compound & case & method & remark & result \\
\hline
ZnO (P63mc) with S on 6.25% of the O sites (2.6×10²¹ cm⁻³) & periodic array of neutral dopants, at the undoped r2SCAN lattice & r²SCAN & not checked against measurements & direction-averaged linear strain of the lattice at zero stress 1.090 %; eigenstrain along the c axis 1.250 %; in-plane lattice strain (⊥ c) on relaxing the cell 1.010 %; linear lattice strain per unit dopant concentration 4.12 Å³; calculated ΔE$_g$ from dopant-induced strain only -0.052 eV \\
InAs (F-43m) at 6.25% Cd occupancy of the In site (1.1×10²¹ Cd atoms per cm³) & periodic array of neutral dopants, at the undoped r2SCAN+rVV10 lattice & r²SCAN & not checked against measurements & direction-averaged linear strain of the lattice at zero stress -0.061 %; linear lattice strain per unit dopant concentration -0.55 Å³; calculated ΔE$_g$ from dopant-induced strain only 0.010 eV \\
silicon-doped R3m InGaZnO$_4$ with a dopant concentration of 3.1×10²¹ cm⁻³ (25% of the gallium sites) & crystal with Ga and Zn in separate layers, periodic array of neutral dopants, at the undoped r2SCAN lattice & r²SCAN & not checked against measurements & direction-averaged linear strain of the lattice at zero stress -0.147 %; eigenstrain along the c axis -0.477 %; in-plane lattice strain (⊥ c) on relaxing the cell 0.018 %; linear lattice strain per unit dopant concentration -0.48 Å³; calculated ΔE$_g$ from dopant-induced strain only 0.025 eV \\
GaN:Ge (P63mc, [Ge] = 2.7×10²¹ cm⁻³, 6.25% of Ga sites) & periodic array of neutral dopants, at the undoped r2SCAN lattice & r²SCAN & not checked against measurements & direction-averaged linear strain of the lattice at zero stress 0.366 %; eigenstrain along the c axis 0.501 %; in-plane lattice strain (⊥ c) on relaxing the cell 0.298 %; linear lattice strain per unit dopant concentration 1.33 Å³; calculated ΔE$_g$ from dopant-induced strain only -0.080 eV \\
SiGe (F-43m) with Tl on 6.25% of the Si sites (1.5×10²¹ cm⁻³) & ordered alloy, periodic array of neutral dopants, at the undoped r2SCAN lattice & r²SCAN & not checked against measurements & direction-averaged linear strain of the lattice at zero stress 0.654 %; linear lattice strain per unit dopant concentration 4.46 Å³; calculated ΔE$_g$ from dopant-induced strain only 0.030 eV \\
InAs (F-43m) at 6.25% Ge occupancy of the In site (1.1×10²¹ Ge atoms per cm³) & periodic array of neutral dopants, at the undoped r2SCAN+rVV10 lattice & r²SCAN & not checked against measurements; rough, as the carriers share unlike valleys & direction-averaged linear strain of the lattice at zero stress -0.103 %; linear lattice strain per unit dopant concentration -0.93 Å³; calculated ΔE$_g$ from dopant-induced strain only 0.017 eV \\
arsenic-doped 2H-WS$_2$ (P63/mmc) at a doping level of 7.7×10²⁰ atoms/cm³ (2.08% S-site substitution) & bulk layered crystal, periodic array of neutral dopants, at the undoped r2SCAN+rVV10 lattice & r²SCAN+rVV10 & not checked against measurements & direction-averaged linear strain of the lattice at zero stress -0.076 %; eigenstrain along the c axis -0.692 %; in-plane lattice strain (⊥ c) on relaxing the cell 0.232 %; linear lattice strain per unit dopant concentration -1.00 Å³; calculated ΔE$_g$ from dopant-induced strain only -0.039 eV \\
InP (F-43m) with Ge on 3.7% of the P sites (7.3×10²⁰ cm⁻³) & periodic array of neutral dopants, at the undoped r2SCAN+rVV10 lattice & r²SCAN & not checked against measurements & direction-averaged linear strain of the lattice at zero stress 0.149 %; linear lattice strain per unit dopant concentration 2.05 Å³; calculated ΔE$_g$ from dopant-induced strain only -0.026 eV \\
cubic SiC (3C, F-43m) doped with 7.6×10²⁰ cm⁻³ Bi (1.56% of the Si sites) & periodic array of neutral dopants, at the undoped r2SCAN lattice & r²SCAN & not checked against measurements & direction-averaged linear strain of the lattice at zero stress 0.307 %; linear lattice strain per unit dopant concentration 4.07 Å³; calculated ΔE$_g$ from dopant-induced strain only 0.006 eV \\
tungsten-doped R3m InGaZnO$_4$ with a dopant concentration of 3.1×10²¹ cm⁻³ (25% of the zinc sites) & crystal with Ga and Zn in separate layers, periodic array of neutral dopants, at the undoped r2SCAN lattice, site symmetry m & r²SCAN & not checked against measurements; another form is close in energy, and other methods may prefer it & direction-averaged linear strain of the lattice at zero stress 0.948 %; eigenstrain along the c axis 0.902 %; in-plane lattice strain (⊥ c) on relaxing the cell 0.971 %; linear lattice strain per unit dopant concentration 3.09 Å³; calculated ΔE$_g$ from dopant-induced strain only -0.109 eV \\
monoclinic β-Ga$_2$O$_3$ (C2/m) with 2.5% of the Ga atoms replaced by Mo (9.5×10²⁰ cm⁻³) & periodic array of neutral dopants, site beside 6 O, at the undoped r2SCAN lattice & r²SCAN & not checked against measurements & direction-averaged linear strain of the lattice at zero stress 0.228 %; lattice strain along a if the cell were freed 0.247 %; lattice strain along b if the cell were freed 0.291 %; lattice strain normal to a and b if the cell were freed 0.145 %; linear lattice strain per unit dopant concentration 2.39 Å³; calculated ΔE$_g$ from dopant-induced strain only -0.053 eV \\
P6₃mc phase of ZnO with 2.08% of its zinc atoms replaced by molybdenum (8.8×10²⁰ cm⁻³) & periodic array of neutral dopants, at the undoped r2SCAN lattice & r²SCAN & not checked against measurements & direction-averaged linear strain of the lattice at zero stress 0.319 %; eigenstrain along the c axis -0.012 %; in-plane lattice strain (⊥ c) on relaxing the cell 0.484 %; linear lattice strain per unit dopant concentration 3.62 Å³; calculated ΔE$_g$ from dopant-induced strain only -0.008 eV \\
F-43m SiGe host with aluminum incorporated at 1.56% of the silicon lattice positions (3.7×10²⁰ cm⁻³) & ordered alloy, periodic array of neutral dopants, at the undoped r2SCAN lattice & r²SCAN & not checked against measurements & direction-averaged linear strain of the lattice at zero stress 0.054 %; linear lattice strain per unit dopant concentration 1.49 Å³; calculated ΔE$_g$ from dopant-induced strain only 0.003 eV \\
nitrogen-doped 2H-WSe$_2$ (P63/mmc) at a doping level of 6.7×10²⁰ atoms/cm³ (2.08% Se-site substitution) & bulk layered crystal, periodic array of neutral dopants, at the undoped r2SCAN+rVV10 lattice & r²SCAN+rVV10 & not checked against measurements & direction-averaged linear strain of the lattice at zero stress -0.192 %; eigenstrain along the c axis -0.193 %; in-plane lattice strain (⊥ c) on relaxing the cell -0.191 %; linear lattice strain per unit dopant concentration -2.85 Å³; calculated ΔE$_g$ from dopant-induced strain only -0.007 eV \\
SiGe (F-43m) at 6.25% P occupancy of the Ge site (1.5×10²¹ P atoms per cm³) & ordered alloy, periodic array of neutral dopants, at the undoped r2SCAN lattice & r²SCAN & not checked against measurements; rough, as the carriers share unlike valleys & direction-averaged linear strain of the lattice at zero stress -0.355 %; linear lattice strain per unit dopant concentration -2.42 Å³; calculated ΔE$_g$ from dopant-induced strain only -0.016 eV \\
F-43m 3C-SiC with As impurities filling 3.7% of the Si sites (N_As = 1.8×10²¹ cm⁻³) & periodic array of neutral dopants, at the undoped r2SCAN lattice & r²SCAN & not checked against measurements & direction-averaged linear strain of the lattice at zero stress 0.117 %; linear lattice strain per unit dopant concentration 0.65 Å³; calculated ΔE$_g$ from dopant-induced strain only 0.002 eV \\
F-43m InAs host with cadmium incorporated at 3.12% of the indium lattice positions (5.6×10²⁰ cm⁻³) & periodic array of neutral dopants, at the undoped r2SCAN+rVV10 lattice & r²SCAN & not checked against measurements & direction-averaged linear strain of the lattice at zero stress -0.030 %; linear lattice strain per unit dopant concentration -0.54 Å³; calculated ΔE$_g$ from dopant-induced strain only 0.005 eV \\
F-43m GaAs host with oxygen incorporated at 3.12% of the arsenic lattice positions (6.9×10²⁰ cm⁻³) & periodic array of neutral dopants, at the undoped r2SCAN lattice & r²SCAN & - & direction-averaged linear strain of the lattice at zero stress -0.461 %; linear lattice strain per unit dopant concentration -6.71 Å³ \\
P-4m2 phase of Si$_3$Ge with arsenic substituted for 6.25% of its germanium atoms (7.5×10²⁰ dopants per cm³) & ordered alloy, periodic array of neutral dopants, at the undoped r2SCAN lattice & r²SCAN & not checked against measurements; rough, as the carriers share unlike valleys & direction-averaged linear strain of the lattice at zero stress -0.060 %; eigenstrain along the c axis 0.027 %; in-plane lattice strain (⊥ c) on relaxing the cell -0.104 %; linear lattice strain per unit dopant concentration -0.80 Å³; calculated ΔE$_g$ from dopant-induced strain only -0.011 eV \\
In-site-doped InGaZnO$_4$ (R3m, Ti/(Ti + In) = 6.25 at.%, N_Ti = 7.7×10²⁰ cm⁻³) & crystal with Ga and Zn in separate layers, periodic array of neutral dopants, at the undoped r2SCAN lattice & r²SCAN & not checked against measurements & direction-averaged linear strain of the lattice at zero stress -0.047 %; eigenstrain along the c axis 0.101 %; in-plane lattice strain (⊥ c) on relaxing the cell -0.121 %; linear lattice strain per unit dopant concentration -0.61 Å³; calculated ΔE$_g$ from dopant-induced strain only 0.002 eV \\
diamond-structure Si (Fd-3m) in which Ge replaces 0.781% of the atoms (N_Ge = 3.9×10²⁰ cm⁻³) & periodic array of neutral dopants, at the undoped r2SCAN lattice & r²SCAN & - & direction-averaged linear strain of the lattice at zero stress 0.030 %; linear lattice strain per unit dopant concentration 0.77 Å³ \\
diamond-structure Si (Fd-3m) in which Al replaces 0.781% of the atoms (N_Al = 3.9×10²⁰ cm⁻³) & periodic array of neutral dopants, at the undoped r2SCAN lattice & r²SCAN & - & direction-averaged linear strain of the lattice at zero stress 0.070 %; linear lattice strain per unit dopant concentration 1.82 Å³ \\
P6₃mc phase of GaN with 1.39% of its nitrogen atoms replaced by selenium (6.1×10²⁰ cm⁻³) & periodic array of neutral dopants, at the undoped r2SCAN lattice & r²SCAN & not checked against measurements & direction-averaged linear strain of the lattice at zero stress 0.433 %; eigenstrain along the c axis 0.513 %; in-plane lattice strain (⊥ c) on relaxing the cell 0.393 %; linear lattice strain per unit dopant concentration 7.10 Å³; calculated ΔE$_g$ from dopant-induced strain only -0.091 eV \\
InGaZnO4 (R3m) with Ge on 25% of the Ga sites (3.1×10²¹ cm⁻³) & crystal with Ga and Zn in separate layers, periodic array of neutral dopants, at the undoped r2SCAN lattice & r²SCAN & not checked against measurements & direction-averaged linear strain of the lattice at zero stress 0.364 %; eigenstrain along the c axis 0.052 %; in-plane lattice strain (⊥ c) on relaxing the cell 0.519 %; linear lattice strain per unit dopant concentration 1.19 Å³; calculated ΔE$_g$ from dopant-induced strain only -0.034 eV \\